Simulation summary

Compound  Functional  Remark  Result
orthorhombic Ba3P4(110) with a zinc-blende ZnTe(100) overlayer  r2SCAN+rVV10 with HSE06 band edges  -  valence band offset of ZnTe with respect to Ba3P4 -0.10 eV; conduction band offset of ZnTe with respect to Ba3P4 0.87 eV
cubic Ge(110) with a tetragonal AlInAs2(100) [zincblende (110)] overlayer  r2SCAN+rVV10  not checked against measurements  valence band offset of AlInAs2 with respect to Ge -0.76 eV; conduction band offset of AlInAs2 with respect to Ge 0.01 eV
trigonal Te(10-10) with a hexagonal BeO(11-20) overlayer  r2SCAN+rVV10 with HSE06 band edges  -  valence band offset of BeO with respect to Te -3.75 eV; conduction band offset of BeO with respect to Te 5.43 eV
P-4m2 HgCdTe2(112) [zincblende (110)] on I-42d AgInTe2(110), fit 3  r2SCAN+rVV10 with HSE06 band edges  not checked against measurements  valence band offset of HgCdTe2 with respect to AgInTe2 -0.02 eV; conduction band offset of HgCdTe2 with respect to AgInTe2 -0.39 eV
F-43m GaSb(100) on Amm2 BaTiO3(100)  r2SCAN+rVV10 with HSE06 band edges  -  valence band offset of GaSb with respect to BaTiO3 3.63 eV; conduction band offset of GaSb with respect to BaTiO3 0.73 eV
P-4m2 CdZnTe2(100) [zincblende (110)] on P-4m2 HgCdTe2(112) [zincblende (110)], fit 4  HSE06  not checked against measurements  valence band offset of CdZnTe2 with respect to HgCdTe2 -0.12 eV; conduction band offset of CdZnTe2 with respect to HgCdTe2 0.96 eV
P41212 SiO2(100) on R-3m RbLuO2(10-14)  r2SCAN+rVV10 with HSE06 band edges  -  valence band offset of SiO2 with respect to RbLuO2 -3.43 eV; conduction band offset of SiO2 with respect to RbLuO2 -1.04 eV
tetragonal LaCuOSe(101) with a trigonal Nd2O2Se(01-11) overlayer  r2SCAN+rVV10 with HSE06 band edges  4f levels left out  valence band offset of Nd2O2Se with respect to LaCuOSe -0.55 eV; conduction band offset of Nd2O2Se with respect to LaCuOSe -0.19 eV
zinc-blende ZnTe(100) with a cubic CuI(100) overlayer, lattice match 2  r2SCAN+rVV10 with HSE06 band edges  not checked against measurements  valence band offset of CuI with respect to ZnTe 0.31 eV; conduction band offset of CuI with respect to ZnTe 0.83 eV
P-3m1 HfS2(0001) on Fm-3m Na2S(111)  r2SCAN+rVV10 with HSE06 band edges  -  valence band offset of HfS2 with respect to Na2S -0.53 eV; conduction band offset of HfS2 with respect to Na2S -2.27 eV
orthorhombic PdF4(010) with an orthorhombic TlAgTe(100) overlayer  r2SCAN+rVV10 with HSE06 band edges  -  valence band offset of TlAgTe with respect to PdF4 2.25 eV; conduction band offset of TlAgTe with respect to PdF4 0.18 eV
tetragonal Si3Ge(112) [diamond structure (110)] with an orthorhombic AlGaN2(100) [wurtzite (11-20)] overlayer  r2SCAN+rVV10 with HSE06 band edges  -  valence band offset of AlGaN2 with respect to Si3Ge -2.37 eV; conduction band offset of AlGaN2 with respect to Si3Ge 1.20 eV